Calculated properties

Li6CuVF12 (#148) / r²SCAN / theoretical band gap on the k-point mesh, which may exceed the true gap (0 if below 0.1 eV): 0.00 eV
Lu2V17C3 (#166) / GGA-PBE / theoretical band gap on the k-point mesh, which may exceed the true gap (0 if below 0.1 eV): 0.00 eV
Mn4Sb2Sn2O13 (#1) / r²SCAN / theoretical band gap on the k-point mesh, which may exceed the true gap (0 if below 0.1 eV): 0.65 eV
Li2La2V3O10 (#139) / PBE+U / theoretical band gap on the k-point mesh, which may exceed the true gap (0 if below 0.1 eV): 0.90 eV
Cs2RbCrF7 (#65) / r²SCAN / theoretical band gap on the k-point mesh, which may exceed the true gap (0 if below 0.1 eV): 0.31 eV
Ba3CdV2O9 (#164) / r²SCAN / theoretical band gap on the k-point mesh, which may exceed the true gap (0 if below 0.1 eV): 1.65 eV
Cs2RbNiF6 (C2/m) / r²SCAN / theoretical band gap on the k-point mesh, which may exceed the true gap (0 if below 0.1 eV): 0.00 eV
FeNi2ReO6 (#146) / PBE+U / theoretical band gap on the k-point mesh, which may exceed the true gap (0 if below 0.1 eV): 0.00 eV